Simulation summary

Crystal  Space group  System  Functional  Remark  Result
cubic LuRu  Pm-3m, No. 221  r2SCAN-optimized geometry  r2SCAN with spin–orbit coupling + Boltzmann transport with a constant relaxation time  the same calculation in r2SCAN missed its lab check on Hall coefficients for a constant mean free path  ordinary weak-field Hall coefficient at 295 K (negative if electron-like) 0.493 ×10⁻¹⁰ m³/C
A15 Nb3Ga  Pm-3n  r2SCAN structure  PBEsol + Boltzmann transport with a constant mean free path  the same calculation in r2SCAN missed its lab check; the lattice has imaginary phonons at 295 K in one or more functionals; the mean Hall coefficient's sign depends on the scattering that is assumed  ordinary weak-field Hall coefficient at 295 K (negative if electron-like) -0.979 ×10⁻¹⁰ m³/C
RhTe2  Pa-3  r2SCAN structure  PBEsol + Boltzmann transport with a constant relaxation time  the same calculation in r2SCAN missed its lab check on Hall coefficients for a constant mean free path  ordinary weak-field Hall coefficient at 295 K (negative if electron-like) -2.94 ×10⁻¹⁰ m³/C
tetragonal Pt₅TlP  P4/mmm, No. 123  r2SCAN-optimized geometry  PBEsol + Boltzmann transport with a constant relaxation time  the same calculation in r2SCAN missed its lab check on Hall coefficients for a constant mean free path; a component's sign depends on the scattering that is assumed  ordinary weak-field Hall coefficient at 295 K (negative if electron-like) (field along a) 6.33 ×10⁻¹⁰ m³/C; ordinary weak-field Hall coefficient at 295 K (negative if electron-like) (field along c) 10.2 ×10⁻¹⁰ m³/C; ordinary weak-field Hall coefficient at 295 K (negative if electron-like) (averaged over directions) 7.60 ×10⁻¹⁰ m³/C